First-principles data

* Ca5SbSi2 (I4/mcm, #140): r2SCAN calculated least direct gap 0.34 eV, calculated band gap with spin-orbit coupling 0.23 eV